{"formula": "ZrO2", "sg": "Pbca", "xc": "r2SCAN", "formation energy [eV/atom]": -3.68, "lab value": "ZrO2 (phase not stated): formation enthalpy -1101 kJ/mol (298 K)"}
{"formula": "tetragonal ErNi2P2 (erbium nickel phosphide)", "sg": "I4/mmm", "xc": "r2SCAN", "formation energy [eV/atom]": -1.09}
{"formula": "alpha-PbO2-type ZnF2", "xc": "HSE06", "formation energy [eV/atom]": -2.49, "lab value": "ZnF2 (P42/mnm): formation enthalpy -764 kJ/mol (298 K)"}
{"formula": "tetragonal Ba4FeZnN2 (barium iron zinc nitride)", "sg": "P4/mmm", "xc": "r2SCAN", "formation energy [eV/atom]": -0.38}
{"formula": "rhombohedral Ta2NiAl3 intermetallic", "sg": "R-3m", "xc": "r2SCAN", "formation energy [eV/atom]": -0.52}
{"formula": "tetragonal CaLaInO2 (calcium lanthanum indium oxide)", "sg": "I4mm", "xc": "r2SCAN", "formation energy [eV/atom]": -2.40}
{"formula": "trirutile V2WO6", "xc": "r2SCAN", "formation energy [eV/atom]": -2.54}
{"formula": "cubic Nb6SnAs (niobium tin arsenide)", "sg": "Pm-3", "xc": "r2SCAN+rVV10", "formation energy [eV/atom]": -0.34}
{"formula": "TiCuSn", "sg": "P63mc", "xc": "r2SCAN+rVV10", "formation energy [eV/atom]": -0.22}
{"formula": "cubic BeAl3 intermetallic", "sg": "Pm-3m", "xc": "PBEsol", "formation energy [eV/atom]": 0.16}
{"formula": "orthorhombic BAsO3", "sg": "Pna2_1", "xc": "r2SCAN", "formation energy [eV/atom]": -1.85}
{"formula": "LaSbS4", "sg": "Pc", "xc": "HSE06", "formation energy [eV/atom]": -1.06}
{"formula": "rhombohedral Ni3PH", "sg": "R-3c", "xc": "r2SCAN", "formation energy [eV/atom]": -0.21}
{"formula": "monoclinic Al2O3 (aluminum oxide)", "sg": "Cm", "xc": "HSE06", "formation energy [eV/atom]": -3.12, "lab value": "Al2O3 (corundum, R-3c): formation enthalpy -1670 kJ/mol (293 K)"}
{"formula": "ZnIn", "sg": "P63/mmc", "xc": "r2SCAN+rVV10", "formation energy [eV/atom]": 0.02}
{"formula": "rhombohedral Zn2SiS2", "sg": "R3m", "xc": "r2SCAN", "formation energy [eV/atom]": -0.73}
{"formula": "orthorhombic ordered W0.5Mo0.5", "sg": "Cmmm", "xc": "r2SCAN", "formation energy [eV/atom]": 0.00}
{"formula": "rhombohedral CaHf5TiTaCo7Sb7As", "sg": "R3m", "xc": "r2SCAN", "formation energy [eV/atom]": -0.69}
{"formula": "tetragonal Sr6V5C5F12", "sg": "P-4m2", "xc": "r2SCAN", "formation energy [eV/atom]": -2.85}
{"formula": "orthorhombic P2O5", "sg": "Pnma", "xc": "r2SCAN", "formation energy [eV/atom]": -2.04, "lab value": "P4O10 (phase not stated): formation enthalpy -2984 kJ/mol (298 K)"}
{"formula": "hexagonal MgSn4Sb (magnesium tin antimonide)", "sg": "P6/mmm", "xc": "r2SCAN+rVV10", "formation energy [eV/atom]": 0.01}
{"formula": "Ca3Hg2Se3", "sg": "P4/mmm", "xc": "r2SCAN+rVV10", "formation energy [eV/atom]": -1.71}
{"formula": "tetragonal TaAlC2 (tantalum aluminum carbide)", "sg": "I-42d", "xc": "r2SCAN", "formation energy [eV/atom]": -0.10}
{"formula": "SiS2", "sg": "R3m", "xc": "rev-vdW-DF2", "formation energy [eV/atom]": -0.16, "lab value": "SiS2 (Ibam): formation enthalpy -250.6 kJ/mol (298 K)"}